clean m-ZrO<sub>2</sub>(-111), surface Zr atom (bonded to 6 O, and to F of the adsorbate; 1.2 Å below the adsorbate-free surface's top heavy atom) beside reacted F2 (split into 2 × F (on Zr)), θ = 0.75 nm⁻² by r2SCAN ΔSCF on r2SCAN+rVV10 geometries (remark: its lab check passed, but had no case like this; its calibration, in a metal, may not carry over; other products may be lower; less sure for a transition metal in a compound) -> Zr 3d5/2 core-electron binding energy (CEBE) from the adsorbate-free substrate's vacuum level on a scale anchored to one measured line 187.11 eV
bare Si(100) slab with p(2×2) dimer buckling, Zr atom (bonded to 4 N, and to 2 Si of the surface) of intact adsorbed Zr(NMe2)4, θ = 0.85 nm⁻² by PBEsol ΔSCF on r2SCAN+rVV10 geometries (remark: its lab check passed, but had no case like this; its calibration, in a metal, may not carry over; less sure, as electrons probably drifted into a level that the hole pulls down; less sure for a transition metal in a compound) -> Zr 3d5/2 core-electron binding energy (CEBE) from the adsorbate-free substrate's vacuum level on a scale anchored to one measured line 185.31 eV
gaseous tetrakis(diethylamido)zirconium (Zr(NEt2)4), Zr atom (bonded to 4 N), free molecule by RPBE ΔSCF on r2SCAN+rVV10 geometries (remark: its lab check passed, but lacked some of these elements; its calibration, in a metal, may not carry over; less sure for a transition metal in a compound) -> Zr 3d5/2 BE (vs. E<sub>vac</sub>, one-point calibration to experiment) 184.88 eV
adsorbate-free Ru(0001), Zr atom (bonded to 4 Cl, and to Ru of the surface) of intact adsorbed ZrCl4, θ = 0.99 nm⁻² by PBEsol ΔSCF on r2SCAN+rVV10 geometries (remark: its lab check passed, but had no case like this; its calibration, in a metal, may not carry over; less sure for a transition metal in a compound) -> binding energy E<sub>b</sub> of the zirconium 3d5/2 level with respect to the Fermi energy after calibration to one experimental line 179.94 eV
Si<sub>3</sub>N<sub>4</sub>(0001) (β phase, NH<sub>2</sub>: 6.0 nm⁻², NH: 6.0 nm⁻²), Zr atom (in Cl3Zr; bonded to 3 Cl, and to 4 N of the surface) of the adsorbed product of the step N-H* + ZrCl4 → N-ZrCl3* + HCl, θ = 0.67 nm⁻² by HSE06 ΔSCF on r2SCAN+rVV10 geometries (remark: its lab check passed, but had no case like this; its calibration, in a metal, may not carry over; the product may have lower forms; less sure, as electrons probably drifted into a level that the hole pulls down; less sure for a transition metal in a compound) -> Zr 3d5/2 core-electron binding energy (CEBE) from the adsorbate-free substrate's vacuum level on a scale anchored to one measured line 185.43 eV
α-cristobalite SiO2(101) with 4.9 single silanols per nm², Zr atom (in C7H11NZr; bonded to N and 5 C, and to 2 O of the surface) of the adsorbed product of the step O-Zr(C5H5)(NMe2)2* + H → O-Zr(C5H5)(NMe2)* + HNMe2 (earlier: ZrCp(NMe2)3 binds at O-H and loses NMe2 as HNMe2), coverage 0.61 per nm² by r2SCAN ΔSCF on r2SCAN+rVV10 geometries (remark: its lab check passed, but had no case like this; its calibration, in a metal, may not carry over; the product may have lower forms; about the mean of a spin-split line; less sure for a transition metal in a compound) -> Zr 3d5/2 core-electron binding energy (CEBE) from the adsorbate-free substrate's vacuum level on a scale anchored to one measured line 185.65 eV
clean (0001)-oriented α-Al<sub>2</sub>O<sub>3</sub> surface, Zr atom (bonded to 3 N and C, and to 3 O of the surface) of intact adsorbed ZrCp(NMe2)3, θ = 0.73 nm⁻² by r2SCAN ΔSCF on r2SCAN+rVV10 geometries (remark: its lab check passed, but had no case like this; partly dissociated, with a bond stretched by over 18%; its calibration, in a metal, may not carry over; at best metastable, as a reacted form is lower; less sure for a transition metal in a compound) -> Zr 3d5/2 core-electron binding energy (CEBE) from the adsorbate-free substrate's vacuum level on a scale anchored to one measured line 186.78 eV
Ir(111)-(2×2)-O (θ = 1/4, fcc sites), Zr atom (bonded to 4 Cl, and to O and Ir of the surface) of intact adsorbed ZrCl4, θ = 0.98 nm⁻² by r2SCAN ΔSCF on r2SCAN+rVV10 geometries (remark: its lab check passed, but had no case like this; its calibration, in a metal, may not carry over; less sure for a transition metal in a compound) -> binding energy E<sub>b</sub> of the zirconium 3d5/2 level with respect to the Fermi energy after calibration to one experimental line 181.04 eV
Si<sub>0.5</sub>Ge<sub>0.5</sub>(100)-(2×1):H with one H per dimer atom, Zr atom (bonded to 4 Cl and H) of intact adsorbed ZrCl4, θ = 0.82 nm⁻² by PBEsol ΔSCF on r2SCAN+rVV10 geometries (remark: its lab check passed, but had no case like this; one random arrangement of the alloy; its calibration, in a metal, may not carry over; less sure, as electrons probably drifted into a level that the hole pulls down; less sure for a transition metal in a compound) -> Zr 3d5/2 core-electron binding energy (CEBE) from the adsorbate-free substrate's vacuum level on a scale anchored to one measured line 186.85 eV
amorphous InGaZnO<sub>4</sub> bearing 6.9 OH groups per square nanometer, Zr atom (in C11H24N3Zr; bonded to 3 N and 5 C, and to O of the surface) of reacted ZrCp(NMe2)3 (turned into C11H24N3Zr (with H from the slab, on Ga and O)), θ = 0.86 nm⁻² by PBEsol ΔSCF on r2SCAN+rVV10 geometries (remark: its lab check passed, but had no case like this; one small patch, and a learned potential made the glass; the surface is metastable, as it has a lower form; its calibration, in a metal, may not carry over; other products may be lower; less sure for a transition metal in a compound) -> Zr 3d5/2 core-electron binding energy (CEBE) from the adsorbate-free substrate's vacuum level on a scale anchored to one measured line 186.15 eV
(3NH<sub>2</sub> + NH<sub>3</sub>)/AlN(0001) with one adsorbate on each top-layer Al, Zr atom (bonded to 4 Cl, and to 3 N of the surface) of intact adsorbed ZrCl4, θ = 1.00 nm⁻² by HSE06 ΔSCF on r2SCAN+rVV10 geometries (remark: its lab check passed, but had no case like this; the slab has an unscreened polarization field; the slab's own field lowers the top's lines by roughly 0.55 eV against the substrate's; its calibration, in a metal, may not carry over; less sure for a transition metal in a compound) -> Zr 3d5/2 core-electron binding energy (CEBE) from the adsorbate-free substrate's vacuum level on a scale anchored to one measured line 185.41 eV